First-principles data

hydroxylated α-Al₂O₃(0001) (15.3 bridging OH/nm²), band of the scissor of CH2 bonded to two C (one mode per cell) at the reacting site after the step O-H* + Ru(EtCp)2 → O-Ru(EtCp)* + EtCpH, supercell cross-section 1.4 nm² | PBEsol (remark: not checked against measurements; the product may have lower forms) | infrared intensity I_⊥ (per cell, field perpendicular to the surface plane): 0.0 km/mol
amorphous Ga2O3, O atom (bonded to 3 Ga; 3.41 Å from the defect) at interstitial H (charge +1; as a hydroxyl; nearest metals Ga at 2.3 Å, Ga at 2.4 Å, Ga at 2.4 Å, Ga at 2.5 Å and Ga at 2.9 Å) | LAK on r2SCAN geometries (remark: such values missed their lab check; a learned potential made the glass) | C_Q(¹⁷O): 5.49 MHz
Si (silicon), aluminum–aluminum complex (Al_Si–Al_Si), total magnetic moment 0 μB for q = 0 and 1 μB for q = -1 | HISS + one-dimensional multiphonon theory with HSE06 coupling (remark: from an extrapolated curve; such values missed their lab check badly, and real capture can be far faster) | electron-capture cross section of the 0 charge state at 300 K, direct multiphonon process: 3.4e-17 cm²
Au_ad on free-standing 1L 2H-WSe₂ at ε_biax = −2% | rev-vdW-DF2 (remark: its spin or shape changed in this method; such values missed their lab check) | transition level ε(+/0) measured from the VBM: -0.16 eV | transition level ε(+/0) measured down from the CBM: 1.70 eV | vacuum-referenced (+1/0) charge transition level: -5.39 eV | transition level ε(0/-) measured from the VBM: 1.07 eV | transition level ε(0/-) measured down from the CBM: 0.48 eV | vacuum-referenced (0/-1) charge transition level: -4.17 eV
HCl attack on a GaCl₂(H₂O)-AsH₂ cluster representing GaAs with Ga–As bond rupture in aqueous medium, 1 M pre-complexed etchant, +3 explicit H2O, new metal-ligand bond forms first | PBE0-D3(BJ)/SMD//B3LYP-D4 (remark: this method missed its lab check; includes the metal's uptake of water; the metal may hold too few waters) | ΔG(IM2) relative to isolated reactants (bond unbroken, new metal-bound group other than H₂O, T = 25 °C): 3.8 kJ/mol
amorphous In-Ga-O with In:Ga = 1:1, Ga atom (bonded to 4 O at 1.84 to 1.94 Å), defect-free, melt-quenched sample 7 | r2SCAN (remark: such values missed their lab check; a learned potential made the glass; the sign means little, as η is near 1) | ⁷¹Ga quadrupolar coupling constant C_Q: 22.2 MHz | quadrupolar asymmetry: 0.96
silanol-terminated SiO₂ (α-cristobalite, (101) face) with 4.9 single ≡Si–OH sites per nm², Sb atom (in C6H18BiClSbSi2; bonded to 2 Si and Bi) of the adsorbed product of the step O-BiCl2* + Sb(SiMe3)3 → O-BiCl(Sb(SiMe3)2)* + SiMe3Cl (earlier: BiCl3 binds at O-H and loses Cl as HCl), at a coverage of 0.61/nm² | r2SCAN+rVV10 (remark: the product may have lower forms) | minimum Sb–Si bond length: 2.58 Å | largest bonded Sb–Si distance: 2.59 Å | bond length d(Sb-Bi): 2.92 Å | height above the topmost non-hydrogen atom of the adsorbate-free surface: 2.2 Å
TiSi₂(111) surface reaction SiH₄* → SiH₃* + H* (C54 structure, Si-terminated slab, 6.6 at./nm² of preadsorbed I), cell cross-section 1.36 nm^2 | RPBE//rev-vdW-DF2 (remark: not checked against measurements; the surface itself rearranges; an adsorbed state may be short-lived) | ΔE of reaction with adsorbates at infinite separation: 0.94 eV
baddeleyite-type hafnium oxide, lanthanum–carbon complex (La_Hf–C_O), 4-fold Hf-coordinated O site, mean distance 2.20 Å, total magnetic moment 0 μB for q = -1 and 1 μB for q = -2, metastable configuration for q = -2 | DD-r2SCAN | configuration coordinate displacement ΔQ for the -1/-2 transition: 5.65 amu^½ Å | peak atomic displacement for the -1/-2 charge-state pair: 0.53 Å
AlN:C (P63mc, [C] = 3.0×10²¹ cm⁻³, 6.25% of Al sites), neutral-dopant supercell, cell held at the pristine r2SCAN lattice, mirror-only site symmetry, spin-orbit coupling omitted | TASK on r2SCAN geometries (remark: not checked against measurements; other states lie between the host-like edges) | calculated change in E_g with doping (host-like valence edge to host-like conduction edge): -0.324 eV
W₅Si₃ (pentatungsten trisilicide) (space group I4/mcm, tetragonal), W₅Si₃ structure, sheared on the (110) plane in the [001] direction, all other stresses zero | RPBE | shear force per unit deformed area at 17.5% shear strain: 12.1 GPa | shear force per unit deformed area at 21% shear strain: 13.3 GPa | shear force per unit deformed area at 24.5% shear strain: 14.4 GPa | shear force per unit deformed area at 25.6% shear strain: 14.5 GPa | shear force per unit deformed area at 26.2% shear strain: 14.4 GPa | shear force per unit deformed area at 27.1% shear strain: 14.2 GPa
amorphous InGaZnO4, O atom (bonded to 2 Ga and 1 Zn; 3.01 Å from the defect) at an O vacancy (charge +2; the missing O was bonded to 1 In, 1 Ga and 2 Zn; nearest metals Zn at 1.9 Å, Ga at 2.0 Å, Zn at 2.4 Å, In at 2.5 Å and Ga at 3.2 Å) | HSE06 on r2SCAN geometries (remark: such values missed their lab check; a learned potential made the glass) | C_Q(¹⁷O): 6.31 MHz
pristine TiN(100), surface Ti atom (bonded to 5 N, and to Al of the adsorbate; 0.1 Å below the adsorbate-free surface's top heavy atom) beside the adsorbed product of the step AlMe3 → AlMe2* + Me*, at a coverage of 0.86/nm² | PBEsol ΔSCF on r2SCAN+rVV10 geometries (remark: its lab check passed, but had no case like this; the program warned about the relaxation's electronic state; the product may have lower forms) | Ti 2p3/2 binding energy shift relative to the substrate peak: -0.13 eV
AlN (aluminum nitride), lithium–carbon complex (Li_Al–C_N), charge 0, spin 1/2, about Cs symmetry, nucleus: Al with 3 N at 1.87 to 1.89 Å and 1 C at 2.21 Å, 2.21 Å from the atom with the most spin, mean of 2 alike | r2SCAN on HSE06 geometries (remark: this charge is never the stable one; the isotropic part lacks core polarization) | isotropic hyperfine parameter a for ²⁷Al: 24.0 MHz | ²⁷Al dipolar hyperfine coupling b (A_∥ = a_iso + 2b): 8.86 MHz
Au adatom on Re(0001) | r2SCAN+rVV10 (remark: this method missed its lab check on metal adatoms) | E_ads (vs. isolated atom, negative = bound): -3.928 eV
Ir (iridium) (space group Fm3̄m, cubic), randomly distributed Mo_Ir substitutional defects, 2.9 defects per 100 lattice sites, static lattice, directionally averaged | LDA + Kubo-Greenwood on PBEsol geometries (remark: spin-orbit coupling, which is left out, would probably raise it) | ρ_0: 5.1 μΩ·cm | residual resistivity per unit defect concentration: 1.8 μΩ cm per % of sites